[r2SCAN] CaCu4P2 [P2/m]: density of states within about 0.4 eV of the Fermi level = 0.244 states/eV per atom
[HISS] Hf2Zr2Co2In5 [P2/m], neutral Co-on-In antisite defect (next to 1 Co, 4 Hf, 5 In and 2 Zr), cell size N_atoms = 33 (remark: doubtful: the cells may be in different spin or electronic states, so their differences needn't come from the stated change): density of states within about 0.4 eV of the Fermi level = 0.334 states/eV per atom
[HSE06] Sn3Si5C6Ge2 [P1], N substituting for C (site 4 of 6), substituted fraction x = 1/12: density of states within about 0.4 eV of the Fermi level = 0.074 states/eV per atom
[r2SCAN] ScHfPd6 [P63/mmc]: density of states within about 0.4 eV of the Fermi level = 0.421 states/eV per atom
[r2SCAN] Zr8ZnN4 [P-1]: density of states within about 0.4 eV of the Fermi level = 0.540 states/eV per atom
[mBEEF] La2Au4InGa3 [P-4m2], neutral La interstitial, cell size N_atoms = 30: density of states within about 0.4 eV of the Fermi level = 0.447 states/eV per atom
[PBEsol] Ag7Al [P-1]: density of states within about 0.4 eV of the Fermi level = 0.274 states/eV per atom
[r2SCAN+SOC] Ca2Pd9Sb4 [P-3m1], Y substituting for Ca, 25% Y-doped: density of states within about 0.4 eV of the Fermi level = 0.473 states/eV per atom
[HSEsol] Sc2TiB6 [P-31m], Zr substituting for Sc, substituted fraction x = 1/12: density of states within about 0.4 eV of the Fermi level = 0.205 states/eV per atom
[r2SCAN] Hf3Pt2NiAl3 [P31m], neutral Pt-on-Hf antisite, 27-atom cell: density of states within about 0.4 eV of the Fermi level = 0.432 states/eV per atom
[N12] Na2MnSnO4 [P2/m], neutral O monovacancy (next to 1 Mn, 3 Na and 2 Sn), cell size N_atoms = 32: density of states within about 0.4 eV of the Fermi level = 0.192 states/eV per atom, spin polarisation near the Fermi level = 65.42 %, net spin moment of the cell = 18.02 μB, largest spin moment on one atom = 4.285 μB
[r2SCAN] CaPdSi [P21/c], Pt substituting for Pd, 1 in 8: density of states within about 0.4 eV of the Fermi level = 0.342 states/eV per atom